First-principles data

tetragonal WSi2 (space group I4/mmm) by LDA -> electronic density of states at the Fermi level N(EF) 0.076 states/eV per atom
CHfNV (space group I4̄m2), using the TiHfCN cell parameters by r²SCAN -> DOS near EF (about ±0.2 eV) 0.444 states/eV per atom
Ge₂O₆ScTa (space group Fm3̄m), at a pressure of 4.5 GPa by HSE -> calculated VBM–CBM gap 2.84 eV
hcp Fe (space group P63/mmc), -3% uniaxial strain along [11-20] by EAM (force field) -> lowest zone-center optical phonon frequency (negative if imaginary) 78.17 1/cm